Calculated properties

gaseous Ta(OH), name: hydroxotantalum | ωB97X-D3(BJ) | ω_1 (harmonic, 3 modes in ascending order) 112 cm⁻¹ | ω_2 (harmonic, 3 modes in ascending order) 777 cm⁻¹ | ω_3 (harmonic, 3 modes in ascending order) 4000 cm⁻¹